Simulation summary

formula  symmetry  case  method  result
PtCu3  Pm-3m  on the lattice of PtNi3  WC  density of states within about 0.2 eV of the Fermi energy 0.443 states/eV per atom
HfZr3Si4  Pm  -  PBEsol  density of states within about 0.2 eV of the Fermi energy 0.257 states/eV per atom
PtCu3Al  R3m  -  PBE  crystallographic density D_x 10.15 g/cm3; mean nearest-neighbour (NN) spacing 2.594 Å; a-axis lattice constant 2.725 Å; length of lattice vector c 31.51 Å; average distance from the Pt site to its 12 nearest neighbors 2.710 Å
Au5Sb  R32  -  PBE+D3(BJ)  density of states within about 0.2 eV of the Fermi energy 0.282 states/eV per atom